At the harmonic transition-state theory on optB88-vdW//rev-vdW-DF2 level, the dissociation of adsorbed Ru(CH2CHCHCH2)(CO)3 into adsorbed Ru(CH2CHCHCH)(CO)3 and H on H-precovered Ru(0001) (10.1 H atoms per nm²) (surface cell area 1.59 nm²) (remark: the same calculation in rev-vdW-DF2 missed its lab check on clean surfaces' barriers; a ligand is bound by another atom than usual; the search may have missed a lower arrangement of the layer; may be too fast, as any rise to the separated fragments isn't counted) shows a log₁₀ of the forward rate constant k_f (s⁻¹) at 200 °C of 7.4, a log₁₀ of the forward rate constant k_f (s⁻¹) at 300 °C of 8.4 and a log₁₀ of the forward rate constant k_f (s⁻¹) at 400 °C of 9.1. At the harmonic transition-state theory on RPBE//rev-vdW-DF2 level, the reaction Rh(acac)(cod)* → Rh(cod)* + acac* on Rh(211) precovered with 7.9 O per nm² (1.78 nm² cell, acac: acetylacetonate, cod: 1,5-cyclooctadiene) (remark: the surface itself rearranges; only an estimate, as no saddle converged; may be too fast, as any rise to the separated fragments isn't counted; the reactant is unbound in this method, so this means little) shows a log₁₀ of the forward rate constant k_f (s⁻¹) at 200 °C of 6.3, a log₁₀ of the forward rate constant k_f (s⁻¹) at 300 °C of 7.7 and a log₁₀ of the forward rate constant k_f (s⁻¹) at 400 °C of 8.6. According to harmonic transition-state theory on RPBE//rev-vdW-DF2, the reaction CH3CH2I* → C2H5* + I* on Ir(111) precovered with 1.9 hfac per nm² (1.61 nm² cell, hfac: hexafluoroacetylacetonate) (remark: further bonds break past the saddle; the reactant is unbound in this method, so this means little) has a log₁₀ of the forward rate constant k_f (s⁻¹) at 200 °C of 11.6, a log₁₀ of the forward rate constant k_f (s⁻¹) at 300 °C of 11.7 and a log₁₀ of the forward rate constant k_f (s⁻¹) at 400 °C of 11.9.